Calculated properties

Calculations on SnSi2 in I4/mmm, no. 139 with PBEsol yield a density of states within about 0.2 eV of the Fermi energy of 0.456 states/eV per atom and a mean carrier speed at the Fermi energy of 12.46 10⁵ m/s.